With r2SCAN meta-GGA, we obtain for orthorhombic CaMg<sub>2</sub>Ti<sub>2</sub>O<sub>7</sub> (space group Cmc2<sub>1</sub>, orthorhombic) (at 300 K) a lattice thermal conductivity (a) of 3.9 W/(m K), a lattice thermal conductivity (b) of 4.3 W/(m K) and a lattice thermal conductivity (c) of 4.0 W/(m K).

Calculations on triclinic AuSeO<sub>3</sub> (space group P-1, triclinic) (at 600 K) with r²SCAN+rVV10 yield a lattice thermal conductivity of 1.7 W/(m K), an isotopically pure lattice thermal conductivity of 1.7 W/(m K), a lattice thermal conductivity in 100 nm grains of 1.5 W/(m K), a lattice thermal diffusivity of 0.68 mm²/s, an isochoric heat capacity of 2.51 MJ/(m³ K) and a heat capacity weighted anharmonic linewidth percent of frequency of 5.0.